First-principles data

Within r²SCAN+rVV10, Al-doped tetragonal (P42/nmc) Hf0.5Zr0.5O2 with Al on 12.5% of cation sites and compensating vacancies on 3.12% of O sites (unstressed, disorder represented by a single Hf14Zr14Al4O62 quasirandom cell) (remark: not checked against measurements; the tetragonal cell is distorted, and is tetragonal only on average) is found to have a calculated bandgap energy (counting any defect levels) of 4.3 eV.

An oxygen–oxygen defect pair (O_{S}–O_{S}) in 2H-moly disulfide [P6_3/mmc] (2H, expt. lattice, 0 charge state) was studied in DFT-r2SCAN (remark: such values missed their lab check, which had only other elements), where its initial-state Mo 3d core-level binding-energy shift relative to the perfect crystal, averaged over 3 atoms 1.7 Å from the defect center equals 0.47 eV, its initial-state S 2p core-level binding-energy shift relative to the perfect crystal, averaged over 11 atoms 3.5 Å from the defect center equals 0.02 eV, its initial-state Mo 3d BE shift vs. pristine bulk (one atom, 3.6 Å from defect center) equals 0.04 eV and its initial-state S 2p core-level binding-energy shift relative to the perfect crystal, averaged over 4 atoms 5.7 Å from the defect center equals 0.05 eV.

The etch step (*N)2(*NH)Si(OH) + HF(g) + H2O(g) → (*N)2SiF(OH)···*NH2 + H2O(g) (HF adding across the Si-N back bond (to *NH), with H2O as the proton's relay) on β-Si3N4(0001) with 6.0 NH2 and 6.0 NH per nm² (1.50 nm² cell) was studied in r²SCAN+rVV10 (remark: this method missed its lab check on barriers), where its reaction barrier measured from the adsorbed initial state equals 1.30 eV, its saddle-point energy relative to the separated-reactant asymptote equals -0.03 eV and its reverse barrier from an intermediate equals 0.79 eV.

NO on Si(111) terminated by one CH3 group per surface Si atom (coverage 0.87 per nm², reacted: split into N (on Si) and O (on Si), 1 N-O bond opened) was studied in rev-vdW-DF2//r²SCAN+rVV10 (remark: not checked against measurements; other products may be lower), where its adsorption energy of the reacted state relative to the gas-phase molecule (negative if exothermic) equals -3.91 eV.